crystal; system; functional; remark; defect density required to reduce the lattice thermal conductivity by 10% at 300 K [cm^-3]; defect density required to reduce the lattice thermal conductivity by 50% at 300 K [cm^-3]
3C-SiC; La dopant on a Si site, neutral, 1 unpaired electron; PBEsol (partly with r2SCAN force constants) + T-matrix and Boltzmann transport; "the same calculation in r2SCAN missed its lab check; leaves out scattering by the defect's spin or reorientation; may not be converged in the phonon mesh; from a small supercell, whose images affect the defect strongly; sensitive to a small gap between the defect's levels"; 6.4e+17; 2.2e+19